Calculated properties

Compound  Symmetry  Theory  Result
NaSbS2  Pm  r2SCAN  effective electron mass m_n* in the direction of lowest mass 0.10 m_0; m*_e along the heaviest axis 1.15 m_0; conduction-band density of states effective mass 0.35 m_0; interband spacing to the next-higher band at the electron band edge 1.36 eV; smallest splitting between the lowest and next conduction bands near the conduction band minimum 1.05 eV; smallest principal effective mass of holes 0.12 m_0
AlMgAgCl6  P312  r2SCAN+rVV10  effective electron mass m_n* in the direction of lowest mass 0.40 m_0; m*_e along the heaviest axis 0.48 m_0; conduction-band density of states effective mass 0.42 m_0; interband spacing to the next-higher band at the electron band edge 0.76 eV; smallest splitting between the lowest and next conduction bands near the conduction band minimum 0.69 eV; smallest principal effective mass of holes 2.90 m_0
CuPb4NaTe5  I-4  r2SCAN  effective electron mass m_n* in the direction of lowest mass 0.18 m_0; m*_e along the heaviest axis 0.44 m_0; conduction-band density of states effective mass 0.872 m_0; interband spacing to the next-higher band at the electron band edge 0.31 eV; smallest principal effective mass of holes 0.371 m_0; maximum eigenvalue of the hole effective-mass tensor 0.515 m_0